First-principles data

DFT-PBEsol gives SnGe$_5$N$_8$ (I-4, No. 82) an atomic volume of 11.9 Å³ per atom.
HSE06@PBE gives a (0001)-oriented α-quartz BeF$_2$ surface (film thickness 10.6 Å) an electron affinity of 2.12 eV.
vdW-DF2 predicts that a neutral Te antisite on the Sb site (Te$_{\mathrm{Sb}}$) in a sheet of BiSbTe$_3$ (calculated in a cell of 20 atoms) (remark: doubtful) has a total magnetic moment per cell of 0.229 μB and a maximum site-projected spin moment of 0.084 μB.
DFT-PBEsol predicts that CuIn$_2$S$_4$ (Fd-3m, No. 227) (remark: doubtful) has a density of states within about 0.4 eV of the Fermi energy of 0.529 states/eV per atom.
DFT-HSE06 gives SnGe$_5$C$_6$ (Cm, No. 8) a calculated energy gap of 2.17 eV.
DFT-PBE gives PdAu (R-3m, No. 166) (remark: doubtful) a density of states within about 0.4 eV of the Fermi energy of 0.607 states/eV per atom.
HSE06@PBE predicts that a (101)-oriented Bi$_2$O$_2$Se surface (I4/mmm, No. 139) (film thickness 11.1 Å) has a calculated energy gap of 2.13 eV.
DFT-PBEsol predicts that a neutral Al interstitial (Al$_{\mathrm{i}}$) in LaYAl$_6$ (P-6m2, No. 187) (48-atom cell, chemical potentials of the pure elements) has a formation energy of 2.25 eV.
DFT-PBE gives a (110)-oriented NaI surface (Fm-3m, No. 225) (film thickness 9.0 Å) (remark: doubtful: it includes the strain energy of another functional's geometry) a surface energy per unit area of 0.18 J m⁻².
AM05 gives Au$_4$ZnCd$_3$ (R-3m, No. 166) a density of states within about 0.4 eV of the Fermi energy of 0.291 states/eV per atom and a maximum zone-centre vibrational frequency of the computational cell of 187.6 cm-1.
MEAM (force field) predicts that a (0001)-oriented hexagonal close-packed Ir surface (film thickness 11.1 Å) has a surface energy per unit area of 2.75 J m⁻².
DFT (LDA) gives Si at a substitutional site (Si$_{\mathrm{Mg}}$) in hcp Mg (P6$_3$/mmc, No. 194) (dopant: Si, 2.78%) a density of states within about 0.4 eV of the Fermi energy of 0.338 states/eV per atom.
PBE+D3(BJ) predicts that C substituting for B (C$_{\mathrm{B}}$) (next to 6 B) in boron subarsenide (B$_6$As) (1 of 24 replaced) (remark: doubtful: it includes the strain energy of another functional's geometry) has a substitution energy of 3.01 eV.
HSE06@PBE predicts that NaAlAsI (Fmmm, No. 69) has a calculated energy gap of 1.84 eV.
DFT-PBEsol gives the (0001) surface of Ag (R-3m) (4.9 Å film) (remark: doubtful) a density of states within about 0.2 eV of the Fermi energy of 0.307 states/eV per atom.
DFT-PBEsol gives Ge substituting for In in InAlO3 (R32) (1 in 8) a calculated maximum bandgap in the neighbourhood of the Fermi energy of 2.192 eV and a calculated HOMO-LUMO gap of 0.000 eV.